Computed values

compound, system, method, remark, thermochemical threshold energy at 0 K [eV]
dissociative attachment of a free electron to an isolated YO molecule producing Y and O⁻, -, ωB97M-V//ωB97X-D3(BJ), not checked against measurements; an atom's spin-orbit lowering may be too small, 5.45
gas-phase dissociative ionization e⁻ + W(CO)4(CNMe) → W(CO)4⁺ + CNMe + 2 e⁻, CNMe: methyl isocyanide, r2SCAN-D4//ωB97X-D3(BJ), not checked against measurements, 10.64
gas-phase dissociative electron attachment e⁻ + Ni(CO)2(NCMe) → Ni(CO)2⁻ + MeCN, NCMe: acetonitrile, ωB97M-V//ωB97X-D3(BJ), not checked against measurements; the double hybrid and the other functionals disagree, 0.43
reaction SiOCl(OH)(g) + e⁻ → SiCl(OH)⁺(g) + O⁻(g) + e⁻, -, PBE0-D3(BJ)//ωB97X-D3(BJ), not checked against measurements, 13.31
the gas-phase dissociative electron attachment e⁻ + CH2FO → CH2F⁻ + O, parent molecule: fluoromethoxy radical, CCSD(T)//ωB97X-D3(BJ), not checked against measurements, 4.09
gas-phase DEA reaction Si(O)HBr + e⁻ → Si(O)H⁻ + Br, -, PBE0-D3(BJ)//ωB97X-D3(BJ), not checked against measurements, 1.83
the gas-phase ion-pair formation e⁻ + PbS → Pb⁺ + S⁻ + e⁻, -, r2SCAN-D4//ωB97X-D3(BJ), not checked against measurements, 8.85
gas-phase ion-pair formation e⁻ + Sn(allyl) → Sn⁺ + allyl⁻ + e⁻, -, ωB97M-V//ωB97X-D3(BJ), not checked against measurements, 8.55
gas-phase dissociative electron attachment e⁻ + Si(OMe)3(OPh) → Si(OMe)2(OPh)⁻ + OCH3, -, B2GP-PLYP-D3(BJ)//ωB97X-D3(BJ), not checked against measurements, 3.57
gas-phase dissociative ionization e⁻ + AsH2(OiPr) → AsH2⁺ + OiPr + 2 e⁻, -, B2GP-PLYP-D3(BJ)//ωB97X-D3(BJ), not checked against measurements, 12.24
the gas-phase dissociative electron attachment e⁻ + SiHFBrI → SiHFI + Br⁻, -, CCSD(T)//ωB97X-D3(BJ), not checked against measurements, 0.71
gas-phase dissociative electron attachment e⁻ + GeMe(OMe)3 → GeMe(OMe)2⁻ + OCH3, -, ωB97M-V//ωB97X-D3(BJ), not checked against measurements, 1.87
gas-phase dissociative ionization e⁻ + Mo(CO)4(CNMe) → Mo(CO)3(CNMe)⁺ + CO + 2 e⁻, CNMe: methyl isocyanide, PBE0-D3(BJ)//ωB97X-D3(BJ), not checked against measurements, 8.97
the gas-phase dissociative ionization e⁻ + CH3CO → CO⁺ + CH3 + 2 e⁻, parent molecule: acetyl radical, r2SCAN-D4//ωB97X-D3(BJ), not checked against measurements, 14.49
the gas-phase dissociative electron attachment e⁻ + BFCl2 → BFCl⁻ + Cl, -, CCSD(T)//ωB97X-D3(BJ), not checked against measurements, 3.72
reaction GeH(NH2)2(g) + e⁻ → Ge(NH2)2⁺(g) + H⁻(g) + e⁻, -, B2GP-PLYP-D3(BJ)//ωB97X-D3(BJ), not checked against measurements, 9.25